Relaxed structures from a DFT study of Fe on Si's site in GeSi3 (P-4m2)

They can include metastable forms and reference structures, such as a clean host or a free molecule. Learned potentials proposed many of the starting structures, and made any amorphous part.

A periodic cell (FeGe12Si35, charge -4), relaxed in r2SCAN:
48
Lattice="-3.8855 -7.7711 -5.4926 3.8855 -7.7711 5.4926 -7.7711 3.8855 5.4926" pbc="T T T"
Si -5.818 -5.82 -2.897
Si -1.956 -9.689 -2.725
Si -5.859 -7.699 -1.465
Si -5.868 -3.948 -1.467
Si -1.913 -11.652 -1.404
Si -1.921 -7.719 -1.447
Si -1.939 -3.94 -1.449
Ge -3.894 -7.759 -0.061
Ge -3.899 -3.882 -0.06
Ge -7.766 -7.767 0.005
Ge -0.009 -7.816 0.018
Ge -7.772 -3.859 -0.005
Ge -0.033 -3.837 0.016
Ge -0.012 -15.248 0.101
Ge -0.051 -11.939 0.103
Si -0.029 -9.823 1.371
Si -3.915 -9.705 1.354
Si -7.788 -5.809 1.399
Si -3.903 -5.815 1.37
Si 0.003 -5.829 1.379
Si -7.751 -1.926 1.423
Si -3.87 -1.95 1.382
Si 0.019 -1.824 1.377
Fe 0.011 -13.592 1.613
Si -5.831 -9.72 2.743
Si -1.972 -9.74 2.719
Si -5.827 -5.83 2.742
Si -1.954 -5.828 2.725
Si -9.725 -1.94 2.651
Si -5.798 -1.935 2.736
Si -1.923 -1.908 2.728
Si 1.888 -9.743 2.757
Si 1.91 -5.837 2.757
Si -5.884 -11.655 4.102
Si -5.906 -7.781 4.098
Si -1.969 -7.789 4.061
Si 1.981 -7.784 4.088
Si -5.833 -3.881 4.07
Si -1.955 -3.868 4.056
Si -5.845 0.012 4.084
Ge -3.92 -7.788 5.483
Ge -0.004 -7.764 5.458
Ge -3.9 -3.898 5.499
Ge -0.011 -3.905 5.467
Si -3.933 -5.846 6.903
Si -0.063 -5.841 6.884
Si -3.912 -1.956 6.901
Si -1.987 -5.827 8.231

A periodic cell (FeGe12Si35, charge -4, atomic moments summing to 2.4 μB), relaxed in r2SCAN with forces of up to 0.27 eV/Å left:
48
Lattice="-3.8855 -7.7711 -5.4926 3.8855 -7.7711 5.4926 -7.7711 3.8855 5.4926" pbc="T T T"
Si -5.813 -5.836 -2.773
Si -1.978 -5.797 -2.768
Si -1.949 -9.684 -2.748
Si -1.897 -11.621 -1.42
Si -5.867 -7.742 -1.421
Si -1.92 -7.717 -1.426
Si -5.863 -3.924 -1.424
Si -1.9 -3.905 -1.412
Ge -0.018 -15.454 0.029
Ge -0.006 -11.754 0.038
Ge -3.855 -11.67 0.001
Ge -7.774 -7.787 0.032
Ge -3.891 -7.774 -0.024
Ge -0.005 -7.784 0.024
Ge -3.875 -3.875 -0.034
Ge 0.014 -3.863 0.037
Ge -7.779 -3.84 0.024
Si -0.005 -9.761 1.348
Si -3.895 -9.71 1.389
Si -7.77 -5.814 1.397
Si -3.873 -5.814 1.369
Si 0.02 -5.83 1.401
Si -3.857 -1.945 1.392
Si 0.026 -1.896 1.356
Fe -0.001 -13.61 1.477
Si -7.787 -1.919 1.457
Si -1.94 -9.741 2.738
Si 1.914 -9.745 2.729
Si -5.804 -5.824 2.736
Si -1.94 -5.833 2.75
Si -5.8 -1.93 2.738
Si -1.906 -1.926 2.743
Si -5.824 -9.721 2.769
Si 1.937 -5.839 2.786
Si -5.857 -11.678 4.086
Si -5.864 -7.756 4.077
Si -1.951 -7.793 4.075
Si 1.97 -7.824 4.067
Si -5.827 -3.879 4.072
Si -1.922 -3.877 4.074
Si -5.821 0.007 4.082
Ge -3.903 -7.79 5.491
Ge 0.016 -7.774 5.473
Ge -3.879 -3.892 5.497
Si 0.011 -5.858 6.902
Si -3.898 -5.849 6.886
Si -3.896 -1.952 6.916
Si -1.938 -5.837 8.217

A periodic cell (FeGe12Si35, charge -3, atomic moments summing to 1.6 μB), relaxed in r2SCAN with forces of up to 0.16 eV/Å left:
48
Lattice="-3.8855 -7.7711 -5.4926 3.8855 -7.7711 5.4926 -7.7711 3.8855 5.4926" pbc="T T T"
Si -5.811 -5.824 -2.771
Si -1.993 -5.808 -2.783
Si -1.942 -9.687 -2.736
Si -1.925 -11.642 -1.436
Si -5.862 -7.741 -1.412
Si -1.907 -7.731 -1.415
Si -5.845 -3.913 -1.416
Si -1.91 -3.906 -1.411
Ge -0.018 -11.815 0.001
Ge -3.86 -11.675 0.002
Ge -3.879 -7.766 -0.025
Ge 0.014 -7.805 0.026
Ge -3.872 -3.87 -0.026
Ge -7.759 -3.849 0.029
Ge -0.003 -3.834 0.031
Si -0.008 -9.813 1.384
Si -3.881 -9.712 1.377
Si -7.776 -5.822 1.405
Si -3.878 -5.814 1.38
Si 0.005 -5.819 1.395
Si -3.866 -1.946 1.406
Si 0.018 -1.844 1.387
Fe -0.015 -13.607 1.471
Si -7.782 -1.923 1.465
Si -5.811 -9.723 2.741
Si -1.94 -9.742 2.744
Si 1.921 -9.747 2.742
Si -5.812 -5.826 2.737
Si -1.937 -5.833 2.745
Si 1.929 -5.835 2.75
Si -5.806 -1.943 2.747
Si -1.918 -1.921 2.752
Si -5.823 -11.67 4.076
Si -5.855 -7.776 4.073
Si -1.952 -7.788 4.082
Si 1.957 -7.796 4.064
Si -5.813 -3.889 4.076
Si -1.915 -3.884 4.072
Si -5.841 0.005 4.083
Ge -7.761 -11.502 5.473
Ge -3.902 -7.799 5.499
Ge 0.013 -7.77 5.486
Ge -3.865 -3.888 5.496
Ge -3.896 -0.005 5.512
Si -3.904 -5.85 6.89
Si 0.001 -5.842 6.914
Si -3.895 -1.946 6.906
Si -1.948 -5.842 8.219

A periodic cell (FeGe12Si35, charge -3, atomic moments summing to 2.6 μB), relaxed in r2SCAN with forces of up to 0.17 eV/Å left:
48
Lattice="-3.8855 -7.7711 -5.4926 3.8855 -7.7711 5.4926 -7.7711 3.8855 5.4926" pbc="T T T"
Si -1.955 -9.689 -2.752
Si -5.75 -5.828 -2.798
Si -2.012 -5.807 -2.782
Si -1.902 -11.63 -1.413
Si -5.851 -7.737 -1.423
Si -1.914 -7.731 -1.428
Si -5.861 -3.916 -1.416
Si -1.913 -3.9 -1.42
Ge -0.012 -15.464 0.045
Ge -3.859 -11.677 -0.003
Ge -7.768 -7.783 0.021
Ge -3.877 -7.777 -0.031
Ge -0.003 -7.785 0.018
Ge -7.784 -3.854 0.018
Ge -3.878 -3.873 -0.032
Ge 0 -3.883 0.022
Ge -0.008 -11.761 0.051
Fe 0.008 -13.614 1.44
Si -0.01 -9.754 1.358
Si -3.89 -9.716 1.385
Si -7.775 -5.816 1.402
Si -3.874 -5.822 1.371
Si 0.018 -5.838 1.405
Si -3.864 -1.941 1.387
Si 0.014 -1.92 1.359
Si -7.794 -1.93 1.456
Si -1.942 -9.729 2.743
Si 1.91 -9.732 2.731
Si -5.807 -5.815 2.731
Si -1.938 -5.829 2.745
Si -5.806 -1.934 2.736
Si -1.916 -1.925 2.738
Si -5.82 -9.717 2.758
Si 1.935 -5.837 2.778
Si -5.86 -11.673 4.093
Si -1.947 -7.783 4.088
Si 1.979 -7.809 4.079
Si -5.869 -7.748 4.08
Si -5.826 -3.876 4.088
Si -1.925 -3.873 4.081
Si -5.828 0.003 4.089
Ge -3.907 -7.787 5.492
Ge 0.022 -7.764 5.478
Ge -3.877 -3.892 5.5
Si -3.9 -5.845 6.899
Si 0.027 -5.845 6.922
Si -3.897 -1.951 6.915
Si -1.935 -5.827 8.219

A periodic cell (FeGe12Si35, charge -1, atomic moments summing to 1.1 μB), relaxed in r2SCAN with forces of up to 0.17 eV/Å left:
48
Lattice="-3.8855 -7.7711 -5.4926 3.8855 -7.7711 5.4926 -7.7711 3.8855 5.4926" pbc="T T T"
Si -5.823 -5.822 -2.88
Si -5.831 -7.74 -1.461
Si -5.828 -3.908 -1.459
Si -1.922 -11.657 -1.384
Si -1.922 -7.745 -1.442
Si -1.927 -3.906 -1.443
Ge -7.756 -7.765 -0.011
Ge -3.88 -7.761 -0.047
Ge -7.746 -3.882 -0.014
Ge -3.88 -3.889 -0.043
Ge 0.006 -15.413 0.073
Ge -0.006 -11.771 0.079
Si -3.89 -9.7 1.371
Si -0.002 -9.737 1.413
Si -7.761 -5.825 1.393
Si -3.888 -5.828 1.373
Si 0.01 -5.823 1.394
Si -7.71 -1.943 1.403
Si -3.856 -1.943 1.366
Si 0.026 -1.907 1.405
Fe 0.011 -13.597 1.488
Si -9.699 -1.94 2.631
Si -5.819 -9.71 2.741
Si -1.954 -9.708 2.733
Si -5.819 -5.833 2.746
Si -1.944 -5.824 2.727
Si -5.778 -1.94 2.731
Si -1.925 -1.934 2.727
Si 1.935 -9.707 2.764
Si -9.692 -5.825 2.756
Si -5.839 -11.641 4.106
Si -5.845 -7.78 4.105
Si -1.952 -7.765 4.074
Si 1.963 -7.756 4.114
Si -5.817 -3.883 4.077
Si -1.945 -3.877 4.067
Si -5.818 0.004 4.075
Ge -3.884 -7.774 5.496
Ge -0.01 -7.754 5.481
Ge -7.767 -3.894 5.48
Ge -3.88 -3.881 5.492
Ge -0.01 -3.884 5.478
Ge -7.765 0.018 5.476
Si -3.908 -5.827 6.895
Si -0.056 -5.817 6.895
Si -3.883 -1.937 6.89
Si -1.978 -5.814 8.244
Si -5.825 -1.935 8.239

A periodic cell (FeGe12Si35, charge -1, atomic moments summing to 2.6 μB), relaxed in r2SCAN with forces of up to 0.16 eV/Å left:
48
Lattice="-3.8855 -7.7711 -5.4926 3.8855 -7.7711 5.4926 -7.7711 3.8855 5.4926" pbc="T T T"
Si -5.835 -5.818 -2.762
Si -1.947 -11.647 -1.433
Si -1.906 -7.756 -1.398
Si -5.835 -7.747 -1.406
Si -5.863 -3.897 -1.391
Si -1.937 -3.896 -1.402
Ge -7.767 -7.771 0.009
Ge -3.871 -7.767 -0.019
Ge 0.013 -7.813 0.019
Ge -7.785 -3.865 0.021
Ge -3.892 -3.876 -0.011
Ge -0.002 -3.853 0.004
Si 0.001 -9.798 1.409
Si -3.872 -9.713 1.378
Si -7.771 -5.823 1.403
Si -3.886 -5.826 1.389
Si -0.001 -5.833 1.394
Si -7.76 -1.934 1.437
Si -3.869 -1.941 1.403
Si 0.012 -1.864 1.397
Fe 0.001 -13.601 1.478
Si -5.811 -9.72 2.722
Si -1.943 -9.731 2.75
Si 1.941 -9.734 2.749
Si -9.71 -5.799 2.749
Si -5.822 -5.83 2.744
Si -1.944 -5.834 2.742
Si 1.931 -5.828 2.73
Si -9.706 -1.942 2.735
Si -1.927 -1.92 2.748
Si -5.808 -1.942 2.75
Si -5.825 -11.662 4.068
Si -5.834 -7.786 4.076
Si -1.939 -7.78 4.088
Si 1.946 -7.77 4.075
Si -5.82 -3.892 4.09
Si -1.929 -3.882 4.075
Si -5.826 0.004 4.09
Ge -7.761 -11.537 5.461
Ge -7.786 -7.898 5.464
Ge -3.89 -7.787 5.492
Ge 0.009 -7.77 5.491
Ge -3.873 -3.888 5.488
Ge 0.009 -3.896 5.487
Si -3.896 -5.838 6.885
Si -0.011 -5.833 6.905
Si -3.887 -1.949 6.892
Si -1.954 -5.838 8.222

A periodic cell (FeGe24Si71, atomic moments summing to 3.3 μB), relaxed in r2SCAN:
96
Lattice="7.7711 0 -10.9852 3.8855 11.6566 -5.4926 7.7711 3.8855 10.9852" pbc="T T T"
Si 9.697 5.816 -13.704
Si 9.728 9.724 -13.746
Si 9.713 7.773 -12.387
Si 9.746 11.683 -12.422
Si 13.616 11.665 -12.386
Ge 7.774 7.772 -10.991
Ge 11.653 7.768 -10.986
Ge 11.667 11.668 -10.994
Si 7.765 5.82 -9.568
Si 11.649 5.828 -9.578
Si 7.779 9.716 -9.594
Si 11.655 9.722 -9.589
Si 15.544 13.601 -9.579
Fe 7.783 1.927 -9.516
Si 9.763 1.956 -8.219
Si 9.711 5.82 -8.235
Si 5.835 9.71 -8.247
Si 9.714 9.709 -8.244
Si 13.595 9.712 -8.242
Si 13.603 13.595 -8.233
Si 5.813 3.9 -6.876
Si 9.731 3.885 -6.879
Si 5.825 7.771 -6.888
Si 9.711 7.77 -6.894
Si 13.596 7.774 -6.892
Si 5.83 11.638 -6.898
Si 9.708 11.652 -6.891
Si 13.6 11.653 -6.887
Ge 3.875 3.891 -5.47
Ge 7.773 3.88 -5.496
Ge 11.663 3.895 -5.477
Ge 3.879 7.779 -5.476
Ge 7.769 7.77 -5.491
Ge 11.653 7.768 -5.492
Ge 7.767 11.659 -5.49
Ge 11.655 11.656 -5.492
Ge 15.545 11.655 -5.486
Si 3.89 1.942 -4.085
Si 7.772 1.947 -4.081
Si 3.874 5.824 -4.063
Si 7.766 5.827 -4.089
Si 11.659 5.837 -4.077
Si 3.898 9.738 -4.098
Si 7.771 9.719 -4.088
Si 11.647 9.716 -4.088
Si 15.539 9.712 -4.078
Si 11.668 13.602 -4.085
Si 15.55 13.604 -4.086
Si 13.61 13.596 -2.75
Si 5.829 1.937 -2.739
Si 5.827 5.825 -2.738
Si 9.709 5.825 -2.746
Si 13.596 5.818 -2.743
Si 5.828 9.722 -2.747
Si 9.709 9.711 -2.746
Si 13.59 9.711 -2.747
Si 9.736 13.594 -2.742
Si 1.931 3.842 -1.367
Si 5.827 3.884 -1.392
Si 9.719 3.887 -1.395
Si 13.609 3.872 -1.404
Si 5.823 7.777 -1.4
Si 9.7 7.772 -1.401
Si 13.58 7.761 -1.4
Si 9.717 11.654 -1.398
Si 13.604 11.654 -1.401
Ge 3.887 3.876 0.013
Ge 7.775 3.886 0.005
Ge 11.666 3.887 -0.001
Ge 15.546 3.937 -0.009
Ge 7.763 7.774 0.003
Ge 11.637 7.776 -0.003
Ge 15.496 7.765 0.019
Ge 7.779 11.653 0.007
Ge 11.66 11.652 -0.003
Si 3.91 1.939 1.421
Si 7.755 5.835 1.407
Si 11.625 5.837 1.401
Si 7.773 9.716 1.412
Si 11.651 9.717 1.407
Si 11.658 13.596 1.406
Si 5.819 5.826 2.749
Si 9.691 5.829 2.748
Si 13.546 5.894 2.735
Si 9.711 13.588 2.745
Si 9.714 9.709 2.753
Si 13.587 9.717 2.751
Si 5.828 3.885 4.095
Si 9.715 3.885 4.087
Si 9.714 7.773 4.099
Si 9.717 11.653 4.1
Ge 7.774 3.881 5.495
Ge 11.671 3.901 5.468
Ge 7.768 7.771 5.495
Si 7.767 5.83 6.898
Si 9.71 5.809 8.238

A periodic cell (FeGe24Si71, atomic moments summing to 3.3 μB), relaxed in r2SCAN:
96
Lattice="7.7711 0 -10.9852 3.8855 11.6566 -5.4926 7.7711 3.8855 10.9852" pbc="T T T"
Si 9.711 5.834 -13.726
Si 9.717 9.729 -13.73
Si 9.714 7.778 -12.386
Si 9.709 11.671 -12.386
Si 13.613 11.664 -12.378
Ge 7.772 7.743 -10.98
Ge 11.655 7.77 -10.983
Ge 7.769 11.65 -10.978
Ge 11.658 11.663 -10.989
Si 7.766 5.786 -9.566
Si 11.651 5.825 -9.58
Si 7.77 9.701 -9.578
Si 11.653 9.716 -9.586
Si 15.539 13.597 -9.578
Fe 7.777 1.931 -9.518
Si 9.761 1.944 -8.226
Si 5.82 5.823 -8.23
Si 9.713 5.816 -8.232
Si 5.83 9.707 -8.239
Si 9.713 9.712 -8.238
Si 13.595 9.716 -8.238
Si 5.818 3.886 -6.883
Si 9.728 3.876 -6.885
Si 5.827 7.773 -6.89
Si 9.711 7.766 -6.897
Si 13.596 7.773 -6.893
Si 5.839 11.656 -6.902
Si 9.715 11.655 -6.895
Si 13.601 11.656 -6.894
Ge 3.882 3.892 -5.479
Ge 7.774 3.879 -5.495
Ge 11.663 3.89 -5.478
Ge 3.887 7.792 -5.484
Ge 7.771 7.772 -5.489
Ge 11.652 7.771 -5.491
Ge 7.775 11.661 -5.489
Ge 11.659 11.66 -5.492
Ge 15.543 11.66 -5.489
Si 3.888 1.943 -4.083
Si 7.771 1.941 -4.086
Si 3.882 5.845 -4.079
Si 7.768 5.823 -4.093
Si 11.653 5.833 -4.085
Si 7.773 9.716 -4.089
Si 11.651 9.714 -4.093
Si 15.539 9.715 -4.083
Si 3.891 9.76 -4.086
Si 11.673 13.598 -4.087
Si 15.547 13.601 -4.085
Si 5.83 1.944 -2.741
Si 9.713 1.945 -2.741
Si 5.828 5.834 -2.742
Si 9.709 5.831 -2.744
Si 13.594 5.832 -2.749
Si 5.834 9.727 -2.743
Si 9.713 9.715 -2.742
Si 13.592 9.72 -2.748
Si 9.737 13.6 -2.742
Si 13.609 13.6 -2.74
Si 1.946 3.878 -1.401
Si 5.826 3.888 -1.4
Si 9.714 3.888 -1.4
Si 13.591 3.889 -1.409
Si 5.826 7.779 -1.402
Si 9.708 7.772 -1.4
Si 13.586 7.771 -1.406
Si 9.713 11.658 -1.399
Si 13.6 11.653 -1.396
Ge 3.886 3.88 0.007
Ge 7.771 3.887 0.004
Ge 11.655 3.89 0.007
Ge 15.544 3.928 -0.037
Ge 15.528 7.733 -0.022
Ge 7.766 7.772 0.006
Ge 11.648 7.769 0.005
Ge 7.777 11.65 0.015
Ge 11.655 11.654 0.005
Si 3.912 1.941 1.416
Si 7.755 5.827 1.408
Si 11.628 5.83 1.414
Si 7.773 9.708 1.415
Si 11.652 9.712 1.408
Si 11.655 13.597 1.409
Si 9.708 13.598 2.747
Si 5.817 5.831 2.752
Si 9.691 5.83 2.754
Si 13.551 5.846 2.751
Si 9.714 9.714 2.757
Si 5.829 3.886 4.094
Si 9.713 3.885 4.096
Si 9.713 7.772 4.099
Si 9.716 11.66 4.096
Ge 7.77 3.884 5.499
Ge 7.768 7.775 5.497
Si 7.768 5.829 6.896
Si 9.713 5.826 8.234

A periodic cell (FeGe24Si71, charge -1, atomic moments summing to 3.9 μB), relaxed in r2SCAN:
96
Lattice="7.7711 0 -10.9852 3.8855 11.6566 -5.4926 7.7711 3.8855 10.9852" pbc="T T T"
Si 9.725 9.724 -13.731
Si 9.711 7.777 -12.393
Si 9.697 11.67 -12.387
Si 13.611 11.665 -12.39
Ge 7.772 0.025 -10.978
Ge 7.77 3.867 -10.979
Ge 7.774 7.778 -10.981
Ge 11.655 7.772 -10.988
Ge 7.77 11.649 -10.97
Ge 11.655 11.656 -10.997
Si 7.769 5.821 -9.602
Si 11.641 5.825 -9.587
Si 7.767 9.71 -9.575
Si 11.658 9.717 -9.585
Si 15.538 13.593 -9.59
Fe 7.771 1.947 -9.536
Si 9.748 1.943 -8.228
Si 5.836 5.818 -8.239
Si 9.702 5.819 -8.239
Si 5.83 9.707 -8.239
Si 9.715 9.713 -8.238
Si 13.601 9.713 -8.238
Si 5.812 3.874 -6.892
Si 9.729 3.874 -6.892
Si 5.825 7.764 -6.901
Si 9.712 7.765 -6.899
Si 13.597 7.769 -6.895
Si 5.815 11.644 -6.896
Si 9.705 11.659 -6.898
Si 13.601 11.659 -6.897
Ge 3.883 3.894 -5.476
Ge 7.77 3.884 -5.503
Ge 11.659 3.899 -5.478
Ge 3.889 7.765 -5.49
Ge 7.768 7.767 -5.494
Ge 11.653 7.769 -5.49
Ge 7.763 11.661 -5.492
Ge 11.652 11.661 -5.5
Ge 15.544 11.657 -5.492
Si 3.877 1.943 -4.087
Si 7.765 1.941 -4.097
Si 3.883 5.833 -4.083
Si 7.775 5.822 -4.091
Si 11.671 5.835 -4.072
Si 3.885 9.722 -4.112
Si 7.765 9.713 -4.093
Si 11.649 9.72 -4.098
Si 15.54 9.714 -4.086
Si 11.677 13.599 -4.089
Si 15.554 13.602 -4.089
Si 9.709 1.943 -2.753
Si 5.819 9.722 -2.752
Si 13.587 9.717 -2.754
Si 9.735 13.599 -2.752
Si 1.943 1.944 -2.733
Si 5.823 1.945 -2.748
Si 1.946 5.833 -2.747
Si 5.83 5.83 -2.746
Si 9.717 5.828 -2.743
Si 13.609 5.835 -2.728
Si 9.709 9.716 -2.749
Si 13.615 13.602 -2.743
Si 1.928 3.899 -1.402
Si 5.823 3.887 -1.401
Si 9.719 3.882 -1.401
Si 13.612 3.876 -1.401
Si 5.828 7.778 -1.409
Si 9.717 7.773 -1.401
Si 13.612 7.788 -1.4
Si 9.715 11.657 -1.401
Si 13.603 11.656 -1.404
Ge 3.877 3.878 0
Ge 7.77 3.886 -0.001
Ge 11.664 3.891 0.001
Ge 7.769 7.772 0
Ge 11.663 7.766 0.001
Ge 7.77 11.64 0.007
Ge 11.659 11.654 0.002
Si 3.901 1.941 1.417
Si 7.75 5.828 1.404
Si 11.641 5.828 1.417
Si 7.782 9.705 1.416
Si 11.661 9.709 1.406
Si 11.653 13.596 1.407
Si 5.809 5.826 2.746
Si 9.692 5.827 2.741
Si 9.702 13.6 2.741
Si 13.566 5.829 2.757
Si 9.722 9.708 2.757
Si 5.826 3.883 4.092
Si 9.716 3.889 4.094
Si 9.716 7.763 4.096
Si 9.718 11.658 4.09
Ge 7.77 3.884 5.496
Ge 7.77 7.77 5.496
Si 7.774 5.827 6.902

A periodic cell (FeGe12Si35, charge -4), relaxed in HSE06:
48
Lattice="-3.8855 -7.7711 -5.4926 3.8855 -7.7711 5.4926 -7.7711 3.8855 5.4926" pbc="T T T"
Fe -3.892 -5.797 -3.805
Si -5.904 -5.826 -2.931
Si -1.942 -9.701 -2.725
Si -5.856 -7.708 -1.498
Si -5.858 -3.95 -1.504
Si -1.962 -3.963 -1.497
Si -1.902 -11.656 -1.378
Si -1.883 -7.735 -1.435
Ge -3.887 -7.75 -0.07
Ge -3.902 -3.892 -0.078
Ge -7.748 -3.882 -0.017
Ge -0.048 -3.843 -0.01
Ge -0.012 -15.27 0.156
Ge -0.031 -11.873 0.151
Si -3.922 -9.707 1.345
Si -0.024 -9.775 1.367
Si -7.785 -5.824 1.39
Si -3.911 -5.802 1.37
Si -0.006 -5.801 1.398
Si -7.693 -1.956 1.398
Si -3.854 -1.967 1.368
Si 0.03 -1.847 1.373
Si -9.665 -1.971 2.616
Si -1.974 -9.73 2.707
Si -5.831 -5.833 2.742
Si -1.964 -5.823 2.726
Si -5.761 -1.958 2.722
Si -1.914 -1.921 2.715
Si -5.838 -9.727 2.756
Si 1.877 -9.722 2.765
Si 1.914 -5.838 2.774
Si -1.969 -3.87 4.044
Si -5.888 -11.653 4.137
Si -5.914 -7.783 4.109
Si -1.972 -7.783 4.063
Si 1.994 -7.778 4.112
Si -5.815 -3.883 4.063
Si -5.859 -0.006 4.069
Ge -3.919 -7.785 5.492
Ge -0.006 -7.762 5.467
Ge -7.738 -3.892 5.528
Ge -3.893 -3.893 5.506
Ge -0.024 -3.897 5.454
Ge -3.885 -0.009 5.484
Si -3.956 -5.834 6.91
Si -0.136 -5.819 6.87
Si -3.921 -1.956 6.914
Si -2.028 -5.814 8.257

A periodic cell (FeGe12Si35, charge -4, net moment 2 μB), relaxed in HSE06 with forces of up to 0.13 eV/Å left:
48
Lattice="-3.8855 -7.7711 -5.4926 3.8855 -7.7711 5.4926 -7.7711 3.8855 5.4926" pbc="T T T"
Si -1.957 -9.665 -2.761
Si -5.898 -5.839 -2.73
Si -1.928 -5.806 -2.707
Si -1.938 -11.617 -1.462
Si -5.882 -7.763 -1.413
Si -1.904 -7.74 -1.402
Si -5.886 -3.905 -1.42
Si -1.902 -3.886 -1.396
Ge -3.891 -7.772 -0.024
Ge 0.009 -7.787 0.045
Ge -7.798 -3.851 0.025
Ge -3.889 -3.87 -0.034
Ge 0.01 -3.857 0.05
Si -0.025 -9.774 1.35
Si -3.917 -9.717 1.383
Si -7.785 -5.818 1.396
Si -3.887 -5.817 1.361
Si -0.012 -5.824 1.411
Si -3.88 -1.944 1.396
Si 0.008 -1.877 1.357
Fe -0.018 -13.597 1.465
Si -7.792 -1.927 1.452
Si 1.899 -9.752 2.718
Si -1.958 -9.74 2.726
Si -5.812 -5.807 2.723
Si -1.954 -5.835 2.739
Si -5.813 -1.932 2.736
Si -1.925 -1.927 2.734
Si -5.849 -9.718 2.754
Si 1.913 -5.833 2.766
Si 1.935 -7.816 4.036
Si -5.862 -11.681 4.066
Si -1.966 -7.791 4.058
Si -5.865 -7.741 4.053
Si -5.838 -3.875 4.066
Si -1.94 -3.879 4.06
Si -5.849 0.007 4.061
Ge -7.794 -7.816 5.447
Ge -3.911 -7.789 5.49
Ge 0 -7.784 5.47
Ge 3.849 -7.721 5.453
Ge -3.887 -3.881 5.492
Ge 0.014 -3.898 5.484
Ge -3.914 -0.016 5.513
Si -3.923 -5.843 6.877
Si -0.032 -5.848 6.886
Si -3.925 -1.949 6.909
Si -1.963 -5.833 8.204

A periodic cell (FeGe12Si35, charge -3, net moment 3 μB), relaxed in HSE06:
48
Lattice="-3.8855 -7.7711 -5.4926 3.8855 -7.7711 5.4926 -7.7711 3.8855 5.4926" pbc="T T T"
Si -1.953 -9.685 -2.755
Si -5.8 -5.833 -2.768
Si -1.972 -5.804 -2.749
Si -1.904 -11.62 -1.419
Si -5.859 -7.746 -1.413
Si -1.901 -7.731 -1.416
Si -5.869 -3.917 -1.408
Si -1.898 -3.897 -1.407
Ge -0.018 -15.483 0.01
Ge -3.855 -11.676 0.005
Ge -0.007 -11.723 0.014
Ge -3.878 -7.768 -0.031
Ge 0.001 -7.783 0.034
Ge -7.786 -3.851 0.022
Ge -3.875 -3.875 -0.036
Ge 0.006 -3.871 0.038
Si -0.013 -9.757 1.345
Si -3.897 -9.709 1.387
Si -7.766 -5.819 1.401
Si -3.866 -5.815 1.371
Si 0.018 -5.83 1.405
Si -3.858 -1.947 1.388
Si 0.023 -1.903 1.351
Fe 0.005 -13.605 1.454
Si -7.788 -1.929 1.459
Si -1.944 -9.736 2.734
Si 1.903 -9.742 2.718
Si -5.796 -5.816 2.729
Si -5.803 -1.935 2.73
Si -1.91 -1.927 2.732
Si -5.832 -9.718 2.757
Si -1.936 -5.833 2.753
Si 1.932 -5.841 2.784
Si -5.859 -11.681 4.091
Si -1.944 -7.794 4.09
Si 1.974 -7.829 4.068
Si -5.867 -7.744 4.075
Si -5.829 -3.876 4.089
Si -1.92 -3.872 4.085
Si -5.832 0.002 4.088
Ge -3.907 -7.788 5.488
Ge 0.026 -7.77 5.48
Ge -3.878 -3.891 5.496
Ge -3.888 -0.017 5.512
Si 0.014 -5.851 6.919
Si -3.904 -5.847 6.891
Si -3.906 -1.952 6.914
Si -1.941 -5.828 8.212

A periodic cell (FeGe12Si35, charge -4, net moment 4 μB), relaxed in HSE06 with forces of up to 0.10 eV/Å left:
48
Lattice="-3.8855 -7.7711 -5.4926 3.8855 -7.7711 5.4926 -7.7711 3.8855 5.4926" pbc="T T T"
Si -1.955 -9.674 -2.75
Si -5.824 -5.84 -2.772
Si -1.965 -5.798 -2.745
Si -1.899 -11.616 -1.43
Si -5.88 -7.745 -1.42
Si -1.903 -7.725 -1.41
Si -5.855 -3.923 -1.427
Si -1.885 -3.897 -1.41
Ge -0.009 -15.463 0.006
Ge -3.845 -11.676 0.005
Ge -0.009 -11.738 0.008
Ge -3.889 -7.777 -0.033
Ge 0.019 -7.778 0.037
Ge -7.767 -3.85 0.028
Ge -3.863 -3.87 -0.044
Ge 0.008 -3.865 0.05
Si -0.012 -9.77 1.346
Si 0.027 -1.886 1.349
Si -3.895 -9.713 1.39
Si -7.776 -5.823 1.405
Si -3.876 -5.816 1.361
Si 0.011 -5.822 1.419
Si -3.86 -1.955 1.394
Fe 0.004 -13.601 1.478
Si -7.785 -1.92 1.471
Si -1.938 -9.742 2.735
Si 1.902 -9.748 2.723
Si -5.8 -5.813 2.727
Si -1.944 -5.828 2.745
Si -5.797 -1.942 2.738
Si -1.904 -1.927 2.731
Si -5.828 -9.725 2.76
Si 1.93 -5.834 2.785
Si -5.846 -11.689 4.088
Si -1.964 -7.793 4.08
Si 1.969 -7.819 4.065
Si -5.875 -7.744 4.065
Si -5.801 -3.879 4.087
Si -1.904 -3.877 4.072
Si -5.848 0 4.076
Ge -3.92 -7.798 5.495
Ge 0.016 -7.776 5.478
Ge -3.849 -3.891 5.509
Ge -3.906 -0.01 5.514
Si -3.91 -5.859 6.895
Si -0.003 -5.849 6.911
Si -3.909 -1.945 6.919
Si -1.945 -5.832 8.212
